DFT results

compound; symmetry; theory; shear modulus [GPa]; Young's modulus [GPa]; Poisson ratio; density [g/cm³]; hydrostatic bulk modulus [GPa]; universal anisotropy index; measured
orthorhombic RhPdSn₂; Pmc2₁, orthorhombic; r2SCAN; 40.5; 109; 0.34; 9.75; 109; 3.1; -
delafossite silver iron oxide; R3̄m, rhombohedral; r2SCAN+U; 40.7; 112; 0.37; 6.51; 143; 7.2; density 6.39 g/cm³ (delafossite, single crystal, Berman balance in toluene)
orthorhombic Ni₅Al₂Si; Pbam, orthorhombic; r2SCAN; 69.9; 188; 0.34; 7.03; 198; 1.4; -
hexagonal ScBC; P6₃/mmc, hexagonal; r2SCAN; 225; 510; 0.13; 4.20; 226; 0.43; -